DFT results

formula	symmetry	case	method	work function Φ [eV]
PdAu8	-	(110)-oriented slab, approximately 12 Å thick, {100} in cubic notation, with platinum replacing the outermost gold	DFT-PBEsol	5.89
Mn2FeB2(101) surface	P4/mbm, no. 127	5.1 Å thick	DFT-PBEsol	4.32